Calculated properties

A neutral Ga vacancy (VGa) in hexagonal GaBa [#194] (24-atom cell, Ba-rich growth conditions) was studied in PET-OMAD-S (machine-learned potential), where its E_f equals 0.06 eV.

Neutral Sb on the As site (SbAs) (5-fold site) in tetragonal Ir4La2SbAs3 [#115] (30-atom supercell, referenced to the pure elements) was studied in DFT-r2SCAN, where its E_f equals 0.31 eV.

A neutral Te vacancy (VTe) in cubic TiCu3LiTe4 [#215] (36-atom supercell, referenced to the pure elements) was studied in r2SCAN+SOC (remark: doubtful: it includes the strain energy of another functional's geometry), where its E_f equals 3.81 eV.

Neutral Se on the Te site (SeTe) (site 1 of 3) in trigonal Pb6SSe2Te3 [#156] (36-atom supercell, referenced to the pure elements) was studied in MACE-MPA-0 (machine-learned potential), where its E_f equals -0.26 eV.

A neutral Te vacancy (VTe) (site 1 of 4) in hexagonal MoWTi2Te8 [#187] (48-atom supercell, referenced to the pure elements) was studied in MS-PBEl (remark: doubtful: it includes the strain energy of another functional's geometry), where its E_f equals 0.94 eV.

Within PET-MAD-S 1.6+D3(BJ) (machine-learned potential), a neutral Se vacancy (VSe) (next to 1 Cd and 3 Zn) in monoclinic Zn3Cd2SSe4 [#5] (40-atom supercell, referenced to the pure elements) is found to have an E_f of 3.66 eV.

Neutral interstitial O (O_i) in double perovskite RuGdSr2O6 (40-atom supercell, referenced to the pure elements) was studied in MS1 (remark: not the ground state; doubtful: it includes the strain energy of another functional's geometry), where its E_f equals 1.14 eV.

A neutral Ag vacancy (VAg) (4-fold site) in tetragonal SnZn4Ag3Sr2 [#115] (30-atom supercell, referenced to the pure elements) was studied in BEEF-vdW (remark: doubtful: it includes the strain energy of another functional's geometry), where its E_f equals 0.39 eV.

Neutral Al on the Pt site (AlPt) (site 2 of 3) in tetragonal Al3Pt4Y2Ge [#115] (30-atom supercell, referenced to the pure elements) was studied in r2SCAN+SOC, where its E_f equals 1.43 eV.

Within MACE-MPA-0 (machine-learned potential), a neutral Hf-on-Ti antisite in HfTiN2 [R3m] (28-atom cell, from the pure elements) is found to have an E_f of -0.09 eV.

Within SCAN+rVV10, a neutral interstitial O atom (O_i) in monoclinic GeSi13C2 [#8] (32-atom supercell, referenced to the pure elements) (remark: doubtful: it includes the strain energy of another functional's geometry) is found to have an E_f of -3.42 eV.

Within WC, a neutral Zn vacancy (VZn) (next to 4 Pd and 4 Zn) in cubic Zn2PdTi [#216] (32-atom supercell, referenced to the pure elements) (remark: doubtful: it includes the strain energy of another functional's geometry) is found to have an E_f of 2.58 eV.

Neutral Ir on the Ca site (IrCa) in tetragonal Sn3IrCa [#107] (25-atom supercell, referenced to the pure elements) was studied in DFT-PBEsol, where its E_f equals 3.13 eV.

A neutral Ti vacancy (VTi) in cubic FeMnTi2 [#225] (32-atom supercell, referenced to the pure elements) was studied in DFT-PBEsol, where its E_f equals 4.79 eV.

Within DFT-HSE06, a neutral O vacancy (site 1 of 3) in BaSrSiO4 [P21/m] (28-atom cell, from the pure elements) (remark: doubtful: it includes the strain energy of another functional's geometry) is found to have an E_f of 5.90 eV.

Neutral Co on the Fe site (CoFe) (next to 2 Co, 6 Fe, 2 Mn and 2 Pt) in tetragonal PtCo3Fe3Mn [#99] (32-atom supercell, referenced to the pure elements) was studied in MACE-MPA-0 (machine-learned potential) (remark: not the ground state), where its E_f equals -0.12 eV.